With PBEsol, we obtain for Sc2O2Se (P-3m1) a static dielectric constant of 19.3.
Calculations on pyrite-type MgO2 ((001) biaxial strain, ε = -1.5%) with r²SCAN yield a static dielectric constant of 6.1.